Computed values

r2SCAN meta-GGA gives BaBe2N2 [I4/mcm] a bulk modulus of 105 GPa.

r2SCAN meta-GGA predicts that BeMn [P63/mmc] has a bulk modulus of 97 GPa.